Computed values

| Crystal | Symmetry | Method | Fermi-level density of states [per eV per atom] |
|---|---|---|---|
| trigonal InMn8Zr3 | P3m1 | r2SCAN | 0.67 |
| tetragonal MnPt12Sn3 | P4/mmm | r2SCAN | 0.50 |
| rhombohedral Ge3Ir2Ni | R-3c | r2SCAN | 0.39 |
| monoclinic Ga4In5Sn2 | C2/m | r2SCAN | 0.40 |
| orthorhombic Au3Ca2Ge2In4 | Cmmm | r2SCAN | 0.36 |
| monoclinic FeMo3Nb6 | P21/m | r2SCAN | 0.70 |
| Zr8C2N3 | C2/m | r2SCAN | 0.48 |
| tetragonal AlCu3La2Zn4 | P-4m2 | r2SCAN | 0.71 |
| rhombohedral Cu9HfIn2 | R-3m | r2SCAN | 0.50 |
| HfCoRhIn | F-43m | r2SCAN | 0.29 |
| rhombohedral Al3Pd3PtSi | R3 | r2SCAN | 0.22 |
| trigonal BiGeO6Ti | P-31c | r2SCAN | 0.28 |
| tetragonal Cu3La4Ru | P4/mmm | r2SCAN | 0.76 |
| monoclinic GaSnSr2 | P21/m | r2SCAN | 0.47 |
| orthorhombic SSc3 | Cmcm | r2SCAN | 0.69 |
| tetragonal FePd2 | I4/mmm | r2SCAN | 0.58 |
| Pt2AgSn | Fm-3m | r2SCAN | 0.37 |
| monoclinic Ag2InSr8 | C2/m | r2SCAN | 0.69 |
| tetragonal NbPd12Sn3 | P4/mmm | r2SCAN | 0.19 |
| rhombohedral La2Rh5Zn12 | R-3m | r2SCAN | 0.45 |
| tetragonal Ba2CuNRu | P4/mmm | r2SCAN+rVV10 | 0.40 |
| orthorhombic Ca3Rh2Si2 | Pbcm | r2SCAN | 0.35 |
| Ag10In3 | P63/m | r2SCAN | 0.29 |
| La4Ru2Ag5 | P2/m | r2SCAN | 0.52 |
| PdAuZn | I4mm | r2SCAN | 0.31 |
| orthorhombic B4Ir5Sc2 | Fmmm | r2SCAN | 0.30 |
| CaF2-type CoSi2 | - | r2SCAN | 0.32 |
| tetragonal AgAl12Ga3 | P4/mmm | r2SCAN | 0.36 |
| rhombohedral Al7Ni2Sr3 | R-3m | r2SCAN | 0.52 |
| orthorhombic GaHf4Si3 | Pmm2 | r2SCAN | 0.36 |
| tetragonal Te5Tl4U | I4/m | r2SCAN+rVV10 | 0.45 |
| tetragonal Ag4Y5Zr | P4/mmm | r2SCAN | 0.71 |